## monoclinic ordered In$_{0.75}$Ga$_{0.25}$P$_{0.75}$As$_{0.25}$ [Cm, #8]
DFT-HSE06 results
volume per atom: 24.9 A^3/atom

## trigonal Li$_{2}$TiF$_{6}$ (lithium hexafluorotitanate) [P$\bar{3}$1m, #162]
r2SCAN+rVV10 results
hole effective mass m$_{h}$* harmonically averaged over directions: 2.130 m₀

## Ga4NP2Sb [P3m1], -2% uniaxial strain along [1-100]
DFT-r2SCAN results
minimum optical phonon frequency ω$_{min}$ at the Γ point (imaginary modes negative): 46.79 cm⁻¹

## Al2Ga2PAsSb2 [Amm2]
SevenNet-0 (machine-learned potential) results
volume per atom: 25.8 A^3/atom